bare bixbyite Y2O3(111) surface, reaction Y(acac)* + Hacac(g) → Y(acac)2* + H* (on O) at a top Y atom (originally bonded to 5 O), 1.94 nm² cell by rev-vdW-DF2//r2SCAN+rVV10 (remark: not checked against measurements; a state may be metastable) -> reaction energy of the ligand uptake step -1.70 eV